Simulation summary

formula & symmetry & case & method & remark & result \\
\hline
rhombohedral CuIrO$_3$ (copper iridium oxide) & R$\bar{3}$c & - & DFT (PBE) & - & DOS near E$_F$ (about ±0.4 eV) 0.767 states/eV per atom \\
hexagonal TiNiCd intermetallic & P$\bar{6}$2m & Au$_{\mathrm{Ni}}$ (next to 3 Cd, 2 Ni and 6 Ti), 11.1% Au & r2SCAN meta-GGA & - & DOS near E$_F$ (about ±0.4 eV) 0.890 states/eV per atom \\
monoclinic Hf$_2$TiSe$_6$ (hafnium titanium selenide) & C2/m & In$_{\mathrm{Hf}}$, 25% In & vdW-DF-cx & - & DOS near E$_F$ (about ±0.4 eV) 0.252 states/eV per atom \\
orthorhombic Y$_3$AgAu$_2$Mg$_3$ intermetallic & Amm2 & - & r2SCAN meta-GGA & - & DOS near E$_F$ (about ±0.4 eV) 0.779 states/eV per atom \\
rhombohedral TiInO$_3$ (titanium indium oxide) & R3c & - & DFT (PBEsol) & - & DOS near E$_F$ (about ±0.4 eV) 0.413 states/eV per atom \\
tetragonal Ti$_2$Ag intermetallic & I4/mmm & Ag$_{\mathrm{Ti}}^{×}$, 27-atom cell & DFT (PBE) & - & DOS near E$_F$ (about ±0.4 eV) 0.847 states/eV per atom \\
rhombohedral Ti$_2$CN & R$\bar{3}$m & V$_{\mathrm{N}}^{×}$, 28-atom cell & vdW-DF2 & - & DOS near E$_F$ (about ±0.4 eV) 0.303 states/eV per atom \\
orthorhombic CoRh$_2$Ir intermetallic & Pmm2 & - & RPBE & - & DOS near E$_F$ (about ±0.4 eV) 1.302 states/eV per atom; spin polarisation in the vicinity of the Fermi level -2.42 %; max. atomic spin moment m$_s$ 1.950 μ_B \\
orthorhombic AgPAsI & Pmm2 & - & r2SCAN+rVV10 & - & DOS near E$_F$ (about ±0.4 eV) 0.332 states/eV per atom \\
La2Al2I & P63/mmc & - & PW91 & - & DOS near E$_F$ (about ±0.4 eV) 0.529 states/eV per atom \\
monoclinic Ta$_2$WPtSi$_2$Ge$_2$ & Pm & - & DFT (PBE) & - & DOS near E$_F$ (about ±0.4 eV) 0.610 states/eV per atom \\
trigonal FeCoNi intermetallic & P3m1 & Zn$_{\mathrm{Co}}$, 25% Zn & RPBE & - & DOS near E$_F$ (about ±0.4 eV) 1.104 states/eV per atom; spin polarisation in the vicinity of the Fermi level -51.12 %; net spin magnetic moment per cell 16.77 μ_B; max. atomic spin moment m$_s$ 2.410 μ_B \\
monoclinic ordered WSe$_{0.5}$Te$_{1.5}$ & Pm & - & r2SCAN+D3(BJ) & - & DOS near E$_F$ (about ±0.4 eV) 0.226 states/eV per atom \\
tetragonal CoAl$_3$ intermetallic & P4/mmm & - & DFT (PBE) & - & DOS near E$_F$ (about ±0.4 eV) 0.474 states/eV per atom \\
trigonal WSiC$_2$ & P3m1 & Mo$_{\mathrm{W}}$ (site 2 of 2), 1 in 8 & r2SCAN meta-GGA & doubtful: the cells may differ in a second way, such as a distortion that only some of them made, so their differences needn't come from the stated change & DOS near E$_F$ (about ±0.4 eV) 0.339 states/eV per atom \\
trigonal ScTiN$_2$ (scandium titanium nitride) & P3m1 & - & DFT (PBEsol) & - & DOS near E$_F$ (about ±0.4 eV) 0.272 states/eV per atom \\
orthorhombic NbWS$_3$Se & Pmm2 & P$_{\mathrm{S}}$ (site 2 of 3), 16.7% P & rSCAN & - & DOS near E$_F$ (about ±0.4 eV) 0.448 states/eV per atom \\
HfSnSe3Te & P3m1 & Cl substituting for Se (site 1 of 3), 16.7% Cl & rev-vdW-DF2 & - & DOS near E$_F$ (about ±0.4 eV) 0.277 states/eV per atom \\
WHfS4 & Imma & - & DFT (PBEsol) & - & DOS near E$_F$ (about ±0.4 eV) 0.442 states/eV per atom \\
monoclinic ordered SnMoS$_{3.5}$Se$_{0.5}$ & Pm & V$_{\mathrm{Sn}}^{×}$ (next to 6 S), 24-atom cell & r2SCAN+rVV10 & - & DOS near E$_F$ (about ±0.4 eV) 0.415 states/eV per atom \\
cubic PtHg$_4$ intermetallic & Im$\bar{3}$m & Mg$_{\mathrm{Hg}}$, 25% Mg & DFT-LDA & - & DOS near E$_F$ (about ±0.4 eV) 0.169 states/eV per atom \\
monoclinic TiCoPd$_3$Si$_{10}$ (titanium cobalt palladium silicide) & Cm & Pd$_{\mathrm{Si}}^{×}$ (site 9 of 10), 45-atom cell & r2SCAN meta-GGA & - & DOS near E$_F$ (about ±0.4 eV) 0.353 states/eV per atom \\
Co3NiSi8 & Cmmm & - & DFT-LDA & - & DOS near E$_F$ (about ±0.4 eV) 0.264 states/eV per atom \\
triclinic Cu$_2$Al$_5$ intermetallic & P$\bar{1}$ & Si$_{\mathrm{Al}}$ (next to 8 Al and 4 Cu), 1 in 25 & WC & - & DOS near E$_F$ (about ±0.4 eV) 0.325 states/eV per atom \\